Calculated properties

RPBE predicts that Ag-for-Al substitution at the Σ5 (310)[001] symmetric tilt grain boundary in NiAl of CsCl type (solute concentration at the boundary of 1 atom/0.78 nm²) (remark: not checked against measurements) has a segregation energy from a substitutional site in bulk NiAl (negative if bound) (most stable site) of -0.61 eV.